Calculated properties

We ran PBEsol ΔSCF on r²SCAN+rVV10 geometries on an F atom (bonded to W, and to Hf of the surface) of intact adsorbed WF6 on fluorinated monoclinic HfO2(-111) surface (18.3 F/nm²) (coverage 0.76 per nm²) (remark: its lab check passed, but had no case like this; the surface is metastable, as it has a lower form; a bond of the surface opens) and found that its binding energy Eb of the fluorine 1s level with respect to the vacuum level of the surface without adsorbates (calibrated to one measured line) is 693.26 eV.